{"compound": "aqueous cleavage of the Si-N bond of Si(OSi(OH)3)(OH)2-NHSiH3 (a cluster model of nitride with silica on it) by H3PO4", "system": "explicit solvation by 3 further H2O, 1 mol dm⁻³ etchant, by an associative mechanism", "method": "PBE0-D3(BJ)/SMD//B3LYP-D4", "remark": "this method missed its lab check; ωB97M-V's Si-N barriers are far below those from measured etch rates", "maximum Gibbs energy rise from the reactants or any minimum to a later transition state at 25 °C [kJ/mol]": 25.5, "log10 of the reaction rate per bond in 1/s from the Eyring equation at 25 °C with 1 M etchant": 8.3}
{"compound": "the aqueous cleavage of the Ge-Ge bond of Ge(GeH3)F2-GeH3 (a cluster model of germanium) by water", "system": "3 further explicit waters, in pure water, an alternative to the lowest path found, associative path", "method": "PBE0-D3(BJ)/SMD//B3LYP-D4", "remark": "this method missed its lab check; ωB97M-V's barriers for Ge and SiGe are far above those from measured etch rates", "maximum Gibbs energy rise from the reactants or any minimum to a later transition state at 25 °C [kJ/mol]": 146.8}
{"compound": "silicon–chlorine bond scission in SiH3-Cl on reaction with HF2⁻ under aqueous conditions", "system": "3 additional explicit water molecules, 1 M etchant, associative pathway, not the lowest path found", "method": "DLPNO-CCSD(T)/CBS//B3LYP-D4 plus ωB97M-V/SMD solvation", "remark": "this method missed its lab check; rough, as a constrained structure stands in for a saddle", "maximum Gibbs energy rise from the reactants or any minimum to a later transition state at 25 °C [kJ/mol]": 28.4}
{"compound": "solution-phase oxidation by HO2⁻ of the Si–Si linkage in Si(SiH3)2(OH)–SiH3 (a cluster mimicking silicon, with water as solvent)", "system": "1 further explicit water, etchant at 1 mol/L, an alternative to the lowest path found, multistep oxidation", "method": "LC-ωPBE-D3(BJ)/SMD//B3LYP-D4", "remark": "this method missed its lab check; the vibrations don't confirm a saddle; with so few waters the separated reactants lie too high, so the etchant seems too reactive", "maximum Gibbs energy rise from the reactants or any minimum to a later transition state at 25 °C [kJ/mol]": 38.7}